{"formula": "8H-silicon carbide", "case": "Co replacing Si", "xc": "r2SCAN, against HSE06's band edges", "defect donor level below the conduction band edge [eV]": 1.30, "acceptor level position above Ev [eV]": 1.79, "deepest defect energy level (above the VBM or below the CBM, whichever is closer) [eV]": 1.30}